Calculated properties

crystal; space group; case; functional; remark; result
RbBiCr4O14; P21/c; chromium self-interstitial, μi fixed by the host's decomposition phases; r2SCAN with HSE06 band edges; further charges may be stable; "formation energy with Fermi level at valence band top (charge +6) -4.20 eV; formation energy with Fermi level at valence band top (charge +5) -4.73 eV; formation energy with Fermi level at valence band top (charge +4) -3.72 eV; formation energy with Fermi level at valence band top (charge +3) -2.21 eV; formation energy with Fermi level at valence band top (charge +2) -0.76 eV; formation energy with Fermi level at valence band top (charge +1) 1.13 eV"
BeCdGe2P4; I-4; hydrogen interstitial, at the chemical potential limit most favorable to the defect; r2SCAN with HSE06 band edges; -; "formation energy with Fermi level at valence band top (charge +1) 0.81 eV; formation energy with Fermi level at valence band top (charge 0) 2.31 eV; formation energy with Fermi level at valence band top (charge -1) 3.07 eV; formation energy with Fermi level at valence band top (charge -2) 5.34 eV"